Simulation summary

Calculations on CsInI2 (Amm2) with r2SCAN+rVV10 yield a net moment of 0.00 μB per atom.
Calculations on KNaTi2O5 (Cmme) with r2SCAN yield a net moment of 0.00 μB per atom.
With r2SCAN, we obtain for ScPdAl (P6_3/mmc) a net moment of 0.00 μB per atom.
With r2SCAN, we obtain for Ba2TiO3(TeO3) (R3) a net moment of 0.00 μB per atom.